Nb_n cluster (n = 5) on silylated α-cristobalite SiO2(101) (OSiMe3 coverage 2.4 nm⁻², OH coverage 2.4 nm⁻²), lowest-energy isomer identified, without surface reaction | rev-vdW-DF2 (remark: the same calculation in r2SCAN+rVV10 missed its lab check; an atom lies within the surface; may include a change of the surface itself; rests on an intact structure that is metastable against reacting with the surface) | binding energy per atom relative to isolated adatoms (positive = bound): 3.51 eV